1. Pd3Si-terminated Fe2P-type Pd2Si(0001) / 7.4 F atoms per nm² / Pd3Si2-terminated Fe2P-type Pd2Si(0001) junction, stack order from bottom to top, close-packed directions parallel, twin-related electrodes: RPBE (remark: the same calculation in r2SCAN missed its lab check; an idealized interface; the parted faces rebuild; a lower structure may exist) minimum work of separation 0.78 J/m²
2. (50-53) twin in WC-type TaN: RPBE (remark: not checked against measurements; a lower structure may exist; the cut leaves faces that lie above the crystal's plain ones) W_sep 3.21 J/m²